Calculated properties

| Compound | Space group | Case | Method | Result | experimental value |
|---|---|---|---|---|---|
| NaLiNb2O6 | R3 | -1.6% uniaxial strain along [0001] | PBEsol | direction-averaged hole mass m$_{h}$ (harmonic mean) 2.555 m_0; strain energy 1.726 meV/atom; tension-positive uniaxial stress -2.812 GPa | - |
| tetragonal BaTiO3 | P4mm | - | PBEsol | computed minimum vertical band gap 2.339 eV | smallest direct gap 3.05 eV (298 K, optical absorption) |